| crystal | symmetry | system | theory | remark | result |
|---|---|---|---|---|---|
| BaPd | Cmcm | - | r2SCAN + SOC | The undoped crystal's own electrons and holes change the coefficient by 10 μV/K or more up to 10²⁰ per cm³ at 300 K, up to 10²¹ at 600 K and up to 10²¹ at 900 K, and the second set's often at heavier doping and lower temperature too. Those values hang on the overlap, and on giving electrons and holes the same relaxation time | undoped conductivity over relaxation time (c, 300 K) 70 ×10¹⁸ per Ω m s; undoped conductivity over relaxation time (c, 600 K) 80 ×10¹⁸ per Ω m s; undoped conductivity over relaxation time (c, 900 K) 96 ×10¹⁸ per Ω m s |
| CsLiN2H4S2O6 | P-1 | hole carriers | HSE06 + SOC | The holes are so heavy that they may hop rather than move in bands, which the calculation assumes | Seebeck coefficient at 900 K (doping 1e+18 per cm³) 805 μV/K; Seebeck coefficient at 900 K (doping 1e+19 per cm³) 606 μV/K; Seebeck coefficient at 900 K (doping 1e+20 per cm³) 408 μV/K; Seebeck coefficient at 900 K (doping 1e+21 per cm³) 209 μV/K |
| CaGaB3O7 | Cmme | conduction electrons | r2SCAN + SOC | - | Seebeck coefficient at 900 K (doping 1e+18 per cm³) -581 μV/K; Seebeck coefficient at 900 K (doping 1e+19 per cm³) -384 μV/K; Seebeck coefficient at 900 K (doping 1e+20 per cm³) -196 μV/K; Seebeck coefficient at 900 K (doping 1e+21 per cm³) -62 μV/K |
| La2TeS2 | Immm | at 300 kelvin | r2SCAN+rVV10 | - | lattice thermal conductivity (a) 4.2 W/(m K); lattice thermal conductivity (b) 3.4 W/(m K); lattice thermal conductivity (c) 2.0 W/(m K) |